First-principles data

- LaSbO [P4/nmm, #129]: DFT-r2SCAN theoretical density 6.32 g/cc, cohesive energy 5.57 eV per atom, DOS at EF 0.20 per eV per atom
- FeF2 [Pbca, #61]: derived from harmonic phonons (r²SCAN+U, with PBEsol+U's Born charges) volumetric specific heat at 298 K from r2SCAN+U harmonic phonons 3.24 MJ/(m³·K)
- ZnSiAsP [I212121, #24]: an independent-particle absorption spectrum (r²SCAN+rVV10, shifted to HSE06's gap) Δn(589 nm) 0.052, real refractive index (589 nm) 3.46, calculated absorption onset offset E_onset − Eg 0.96 eV
- Li2RhAl [F-43m, #216]: DFT-r2SCAN lowest principal value of ρe-ph at 300 K from the r2SCAN functional 7.49 μΩ cm, maximum-to-minimum directional resistivity ratio from the r²SCAN functional 1, phonon-limited resistivity at 77 K from the Ziman formula (r2SCAN) 1.03 μΩ cm, temperature coefficient of resistivity (TCR) due to electron-phonon scattering at 300 K, calculated with r2SCAN 0.39 % per K, Drude momentum relaxation time at T = 300 K calculated with r²SCAN 14.5 fs, plasma energy ħω_p (r2SCAN) 6.72 eV
- LiTe [Cmcm, #63]: r²SCAN+rVV10 spectral width of the transparent region above the lowest plasmon frequency 0.24 eV, spectral width of the hyperbolic region 2.41 eV, chroma 3, CIE 1976 lightness (L*) 68, a* value 0.00, b* -3
- HgTiO3 [C2/m, #12], temperature: 300, doping: 20: r²SCAN with spin-orbit coupling conductivity effective mass at an electron concentration of 10²⁰ cm⁻³ and 300 K 0.60 m_0, maximum n-type power factor at 300 K (τ = 10 fs) 10.5 μW/(cm K²), n-type PF_max (best axis, 300 K, τ = 10 fs) 27.5 μW/(cm K²), hole conductivity effective mass m*c (p = 10²⁰ cm⁻³, T = 300 K) 3.09 m_0, p-type PF_max (300 K, τ = 10 fs) 23.9 μW/(cm K²), maximum p-type power factor along the best axis at 300 K (τ = 10 fs) 35.8 μW/(cm K²)
- SrPdZn2 [Cmcm, #63]: r²SCAN, from the optical spectrum Drude plasma energy ħω_p 4.75 eV
- Fr2NaYF6 [Fm-3m, #225]: DFT-HSE06 calculated band gap Eg 8.5 eV